First-principles data

According to r2SCAN with semicore states, an O atom (bonded to 2 In, 1 Ga and 1 Zn at 1.90 to 2.31 Å) in amorphous InGaZnO$_4$ cooled from the melt at 3 K/ps (no defects, quench #5) (remark: such values missed their lab check; a learned potential made the glass; the sign means little, as η is near 1) has a ¹⁷O QCC (C_Q) of 3.04 MHz.